DFT results

| formula | space group | theory | remark | highest zone-center phonon frequency [cm⁻¹] |
|---|---|---|---|---|
| Au2AgIn | I-4m2 | GGA-PBEsol | without LO-TO splitting | 146 |